First-principles data

| compound | method | O adatom coverage [ML] |
|---|---|---|
| copper (111) surface with adsorbed O from an O2 exposure of 1000 × 10⁻⁶ Torr·s at 250 K | kinetic Monte Carlo on r2SCAN (VASP) | 0.25 |
| oxygen on Mo(110), after 300 L of O2 at 600 K | kinetic Monte Carlo on the mean of r2SCAN and BEEF-vdW | 1 |
| platinum (111) surface with adsorbed O from an O2 exposure of 1 × 10⁻⁶ Torr·s at 350 K | kinetic Monte Carlo on r2SCAN (VASP) | 0.01 |
| ruthenium (0001) surface with adsorbed O from an O2 exposure of 1.5 × 10⁻⁶ Torr·s at 200 K | kinetic Monte Carlo on the mean of r2SCAN and BEEF-vdW | 0.37 |
| palladium (111) surface with adsorbed O from an O2 exposure of 1 × 10⁻⁶ Torr·s at 700 K | kinetic Monte Carlo on the mean of r2SCAN and BEEF-vdW | 0.00 |
| oxygen adsorbed on a single atomic layer of platinum on iridium (111) after a dose of 100 langmuir of O2 at 300 kelvin | kinetic Monte Carlo on BEEF-vdW (VASP) | 0.00 |
| oxygen adsorbed on a single atomic layer of rhodium on iridium (111) after a dose of 4.9 langmuir of O2 at 450 kelvin | kinetic Monte Carlo on BEEF-vdW (VASP, hop ceiling: 0.2) | 0.41 |
| rhodium (111) surface with adsorbed O from an O2 exposure of 1000 × 10⁻⁶ Torr·s at 250 K | kinetic Monte Carlo on r2SCAN (VASP) | 0.49 |
| oxygen adsorbed on a single atomic layer of rhodium on platinum (111) after a dose of 3 langmuir of O2 at 600 kelvin | kinetic Monte Carlo on the mean of r2SCAN and BEEF-vdW | 0.20 |
| oxygen on a monolayer of Pt on Ru(0001), after 1000 L of O2 at 400 K | kinetic Monte Carlo on r2SCAN (VASP) | 0.00 |
| tungsten (110) surface with adsorbed O from an O2 exposure of 3 × 10⁻⁶ Torr·s at 300 K | kinetic Monte Carlo on BEEF-vdW (VASP) | 0.53 |